{"formula": "CaIn5Al", "sg": "P4/mmm, No. 123", "xc": "DFT-r2SCAN", "absorption cross section per particle volume (C_abs/V) for a small sphere immersed in water, 400 to 700 nm [μm²/μm³]": 12, "absorption cross section per particle volume (C_abs/V) for a small sphere immersed in water, 700 to 1350 nm [μm²/μm³]": 2.1}
{"formula": "Y5Cu2Sb", "sg": "I4/mcm, No. 140", "xc": "DFT-r2SCAN", "absorption cross section per particle volume (C_abs/V) for a small sphere immersed in water, 400 to 700 nm [μm²/μm³]": 25, "absorption cross section per particle volume (C_abs/V) for a small sphere immersed in water, 700 to 1350 nm [μm²/μm³]": 6.3}
{"formula": "Cu2Au8Al3", "sg": "Cmmm, No. 65", "xc": "DFT-r2SCAN", "absorption cross section per particle volume (C_abs/V) for a small sphere immersed in water, 400 to 700 nm [μm²/μm³]": 20, "absorption cross section per particle volume (C_abs/V) for a small sphere immersed in water, 700 to 1350 nm [μm²/μm³]": 1.8}
{"formula": "SrCu4Zn8", "sg": "I4/mmm, No. 139", "xc": "DFT-r2SCAN", "absorption cross section per particle volume (C_abs/V) for a small sphere immersed in water, 400 to 700 nm [μm²/μm³]": 17, "absorption cross section per particle volume (C_abs/V) for a small sphere immersed in water, 700 to 1350 nm [μm²/μm³]": 2.4}
{"formula": "ScMgHfFe", "sg": "P4mm", "xc": "DFT-r2SCAN", "absorption cross section per particle volume (C_abs/V) for a small sphere immersed in water, 400 to 700 nm [μm²/μm³]": 16, "absorption cross section per particle volume (C_abs/V) for a small sphere immersed in water, 700 to 1350 nm [μm²/μm³]": 5.6}
{"formula": "Mg2ZrPd2", "sg": "Cmmm", "xc": "DFT-r2SCAN", "absorption cross section per particle volume (C_abs/V) for a small sphere immersed in water, 400 to 700 nm [μm²/μm³]": 23, "absorption cross section per particle volume (C_abs/V) for a small sphere immersed in water, 700 to 1350 nm [μm²/μm³]": 4.5}
{"formula": "Y4ZnN2S", "sg": "P-6m2, No. 187", "xc": "DFT-r2SCAN", "absorption cross section per particle volume (C_abs/V) for a small sphere immersed in water, 400 to 700 nm [μm²/μm³]": 22, "absorption cross section per particle volume (C_abs/V) for a small sphere immersed in water, 700 to 1350 nm [μm²/μm³]": 11}
{"formula": "NiAsSe", "sg": "P213", "xc": "DFT-r2SCAN", "absorption cross section per particle volume (C_abs/V) for a small sphere immersed in water, 400 to 700 nm [μm²/μm³]": 9.9, "absorption cross section per particle volume (C_abs/V) for a small sphere immersed in water, 700 to 1350 nm [μm²/μm³]": 6.0}
{"formula": "Y2Rh2Cu15", "sg": "R-3m, No. 166", "xc": "DFT-r2SCAN", "absorption cross section per particle volume (C_abs/V) for a small sphere immersed in water, 400 to 700 nm [μm²/μm³]": 16, "absorption cross section per particle volume (C_abs/V) for a small sphere immersed in water, 700 to 1350 nm [μm²/μm³]": 3.8}
{"formula": "La3Mg4Ge4", "sg": "Immm, No. 71", "xc": "DFT-r2SCAN", "absorption cross section per particle volume (C_abs/V) for a small sphere immersed in water, 400 to 700 nm [μm²/μm³]": 10, "absorption cross section per particle volume (C_abs/V) for a small sphere immersed in water, 700 to 1350 nm [μm²/μm³]": 5.3}
{"formula": "Ru2GaSn", "sg": "P4/mmm", "xc": "DFT-r2SCAN", "absorption cross section per particle volume (C_abs/V) for a small sphere immersed in water, 400 to 700 nm [μm²/μm³]": 14, "absorption cross section per particle volume (C_abs/V) for a small sphere immersed in water, 700 to 1350 nm [μm²/μm³]": 11}
{"formula": "SrPd3Ge", "sg": "Imma, No. 74", "xc": "DFT-r2SCAN", "absorption cross section per particle volume (C_abs/V) for a small sphere immersed in water, 400 to 700 nm [μm²/μm³]": 18, "absorption cross section per particle volume (C_abs/V) for a small sphere immersed in water, 700 to 1350 nm [μm²/μm³]": 7.8}
{"formula": "ordered Ba0.5Sr0.5In", "sg": "P4/mmm, No. 123", "xc": "DFT-r2SCAN", "absorption cross section per particle volume (C_abs/V) for a small sphere immersed in water, 400 to 700 nm [μm²/μm³]": 29, "absorption cross section per particle volume (C_abs/V) for a small sphere immersed in water, 700 to 1350 nm [μm²/μm³]": 7.5}
{"formula": "In5Sn2Bi5", "sg": "C2/m", "xc": "r²SCAN+rVV10", "absorption cross section per particle volume (C_abs/V) for a small sphere immersed in water, 400 to 700 nm [μm²/μm³]": 7.5, "absorption cross section per particle volume (C_abs/V) for a small sphere immersed in water, 700 to 1350 nm [μm²/μm³]": 1.6}
{"formula": "Zr3TaSi2", "sg": "Fmm2, No. 42", "xc": "DFT-r2SCAN", "absorption cross section per particle volume (C_abs/V) for a small sphere immersed in water, 400 to 700 nm [μm²/μm³]": 13, "absorption cross section per particle volume (C_abs/V) for a small sphere immersed in water, 700 to 1350 nm [μm²/μm³]": 4.3}
{"formula": "Sr5ZnGa4", "sg": "P4/mmm, No. 123", "xc": "DFT-r2SCAN", "absorption cross section per particle volume (C_abs/V) for a small sphere immersed in water, 400 to 700 nm [μm²/μm³]": 31, "absorption cross section per particle volume (C_abs/V) for a small sphere immersed in water, 700 to 1350 nm [μm²/μm³]": 6.0}